Computed values

Formula, Symmetry, Method, μ_Pt [μ_B], observed
orthorhombic Fe3Pt, "Immm, orthorhombic", r2SCAN meta-GGA, 0.54, "Fe3Pt (Cu3Au type, Pm-3m): ordered moment 0.5 μB (for Pt, 4.2 K, atomically ordered)"